[rev-vdW-DF2] As1 Br1 O1 (space group No. 129): mean atomic volume = 17.8 Å³ per atom